Simulation summary

a (110)-oriented NaIO2F2 surface [Cmcm] (terminated by F over I, 2 O and F) was studied in r²SCAN, where its energy of occupied surface states above the valence band maximum equals 0.13 eV and its mean tensile surface stress (τ_11 + τ_22)/2 equals 0.1 N/m.

Within r²SCAN, palladium dissolved at low concentration in titanium tin oxide Ti6Sn2O [P-3m1] (remark: it replaces Sn) is found to have an enthalpy of solution at saturation of 0.62 eV and a solute relaxation volume of -6.1 Å³ per solute atom.

A (101)-oriented surface of silver vanadium fluoride Ag2VF6 [P42/mnm] (terminated by Ag over F, from the bulk band edges) was studied in r²SCAN+U, where its electron affinity equals 5.68 eV.

a (001)-oriented Eu(BH4)2 surface [Pbcn] (terminated by H over H, from the bulk band edges) was studied in HSE06, where its valence band maximum below the vacuum level equals 5.82 eV.